Simulation summary

Compound, Symmetry, Case, Functional, Remark, Result
amorphous SiO2 surface at a coverage of 4.1 Si-CH3 groups per nm², -, "surface Si atom (bonded to 4 O, and to C of the adsorbate; 3.3 Å below the adsorbate-free surface's top heavy atom) beside intact adsorbed 1,3-dimethylimidazol-2-ylidene, coverage 0.69 per nm²", HSE06 ΔSCF on r²SCAN+rVV10 geometries, "its lab check passed, but had no case like this; one small patch, and a learned potential made the glass", "core-level Si 2p3/2 binding energy (from the vacuum level of the adsorbate-free surface, calibrated to one measured line) 107.74 eV; core-level Si 2p3/2 binding-energy shift (relative to the substrate's own line) -0.37 eV"
isolated neutral Cl–Ba atom pair, -, lowest electronic state found, scalar-relativistic r²SCAN, -, highest occupied orbital energy (1.2 Å apart) -2.70 eV; highest occupied orbital energy (1.3 Å apart) -2.00 eV; highest occupied orbital energy (1.4 Å apart) -1.98 eV; highest occupied orbital energy (1.5 Å apart) -2.49 eV; highest occupied orbital energy (1.6 Å apart) -2.54 eV; highest occupied orbital energy (1.8 Å apart) -2.59 eV
gas-phase dissociative electron attachment e⁻ + TiCp2Cl2 → TiCpCl2⁻ + Cp, -, -, r²SCAN-D4//ωB97X-D3(BJ), not checked against measurements, thermochemical threshold energy at 0 K 0.98 eV
low-density amorphous InGaZnO4 (5.24 g/cm³), -, "O atom (bonded to 1 In, 1 Ga and 2 Zn at 1.96 to 2.17 Å), defect-free, quenched sample 7", r²SCAN with semicore states, such values missed their lab check; a learned potential made the glass, quadrupole coupling C_Q of ¹⁷O -1.43 MHz
monoclinic HfO2, "P21/c, No. 14", "B_i, charge +3, atom: O with 1 B at 1.43 Å and 3 Hf at 2.18 to 2.32 Å, 1.4 Å from the defect", HSE06 ΔSCF on r²SCAN geometries, such values missed their lab check, core-level O 1s binding-energy shift (relative to the same site in the perfect crystal) 2.29 eV; core-level O 1s binding-energy shift (relative to the mean over O's sites in the perfect crystal) 2.03 eV
amorphous carbon-doped silicon oxide (SiCOH) with a methyl/Si molar ratio of one third (represented by Si30C10O55H30), -, "one HCl molecule, at one cell's bottleneck, centred 1.48 Å from the nearest atom of the undisturbed glass, closest contact H to H 1.78 Å", r²SCAN+rVV10, "the glass is a bond-switching model; the top is approximate, as no saddle converged", length of the hop over the barrier 5.8 Å; largest net move of an atom of the glass in the hop over the barrier 0.2 Å; barrier of that single hop from its shallower side (at coarser settings) 0.40 eV; barrier of that single hop from its deeper side (at coarser settings) 0.46 eV
"interstitial C atom at the boundary between fcc Rh grains meeting on (1 -4 1)/(-11 -4 5), asymmetric Σ27, 35.4°", -, "site ranked 3 of 129 from the most stable by a learned potential, 1.09 solute atoms per nm²", LAK + Landauer transport, the same calculation in r2SCAN missed its lab check on pure metals' clean boundaries, specific resistance added to the clean boundary's 0.022 fΩ m²; specific resistance 0.454 fΩ m²; mean electron reflection probability (incident from the (1 -4 1) grain) 52.2 %; mean electron reflection probability (incident from the (-11 -4 5) grain) 51.7 %; Landauer conductance per area 1.144 ×10¹⁵ S/m²
Pca2₁ ZrO2, -, "(111) film at 0% biaxial strain, uniform polarization reversal through the tetragonal structure", r2SCAN, not checked against measurements, switching barrier 41.2 meV per formula unit; spontaneous polarization (half the charge switched along c) 51.7 μC/cm²